When the orthorhombic MgZrRh (001) surface [No. 62] (film thickness 16.3 Å) is calculated with LDA, the electronic DOS in a window of about ±0.2 eV centered on the Fermi energy is 0.707 states/eV per atom.

We ran HSE06 on an Ag-on-Li substitution (Ag_Li) in orthorhombic LiMnO2 [No. 70] (1 in every 8 substituted) and found that its unit-cell edge length a is 8.086 Å, its b-axis length is 8.082 Å, its lattice parameter c is 9.478 Å, its average distance from the dopant site to its 6 nearest neighbors is 2.324 Å and its ΔV/V (per-atom volumes) is 5.159 %.

We ran PBEsol on tetragonal TiWCo3Pt3 [No. 115] and found that its volume per atom is 13.3 Å^3/atom.

When monoclinic CuCdGaS3 [No. 8] is calculated with OFR2, the calculated VBM–CBM gap is 0.25 eV.

When triclinic Ir5RhSn8 [No. 1] is calculated with r2SCAN, the formation enthalpy is -0.23 eV per atom.

When a neutral As vacancy (V_As) (site 1 of 4) in triclinic In5AlAs4Sb2 [No. 1] (24-atom cell, chemical potentials of the pure elements) is calculated with MS0 (remark: doubtful: it includes the strain energy of another functional's geometry), the defect formation energy is 2.24 eV.

We ran PBEsol on Si substituting for As in Cu2AsO4 [I41/amd] (1 in 4) and found that its substitution energy is -4.34 eV.

When a neutral Ru self-interstitial (Ru_i) in tetragonal SrRuP [No. 129] (24-atom supercell) is calculated with vdW-DF3-opt2, the electronic DOS in a window of about ±0.4 eV centered on the Fermi energy is 0.538 states/eV per atom.